DFT results

Crystal; Symmetry; Method; Result
Ag1 N1 Ni3; Pm3̄m; r2SCAN meta-GGA; "Ni–N nearest-neighbor distance 1.90 angstrom; Ni–Ag nearest-neighbor distance 2.68 angstrom"
C₁₄H₁₃NOS; P2₁; r2SCAN+rVV10; "C–H nearest-neighbor distance 1.08 angstrom; C–N nearest-neighbor distance 1.36 angstrom; dNN(C–C) 1.37 angstrom; C–O nearest-neighbor distance 1.44 angstrom; C–S nearest-neighbor distance 1.84 angstrom"
Au6 Y1 Zn6; P6/mmm; r2SCAN meta-GGA; "dNN(Zn–Zn) 2.65 angstrom; Au–Zn nearest-neighbor distance 2.69 angstrom; Y–Au nearest-neighbor distance 2.99 angstrom"
Ba2 Hg1 Np1 S6; P2₁/c; r2SCAN+rVV10; "Hg–S nearest-neighbor distance 2.44 angstrom; Np–S nearest-neighbor distance 2.51 angstrom; Ba–S nearest-neighbor distance 3.13 angstrom"
F6 Li1 Mn1 V1; P321; r2SCAN+U; "V–F nearest-neighbor distance 1.93 angstrom; Li–F nearest-neighbor distance 1.99 angstrom; Mn–F nearest-neighbor distance 2.09 angstrom"
Ba2 Mg1 Sb2; Ibam; r2SCAN+rVV10; "Mg–Sb nearest-neighbor distance 2.87 angstrom; Ba–Sb nearest-neighbor distance 3.53 angstrom"
C₁₅H₁₁ClN₂O₃; P1̄; r2SCAN+rVV10; "C–H nearest-neighbor distance 1.08 angstrom; C–N nearest-neighbor distance 1.15 angstrom; C–O nearest-neighbor distance 1.21 angstrom; dNN(C–C) 1.34 angstrom; C–Cl nearest-neighbor distance 1.73 angstrom"
Pd3 Zr7; P6₃mc; r2SCAN meta-GGA; Zr–Pd nearest-neighbor distance 2.70 angstrom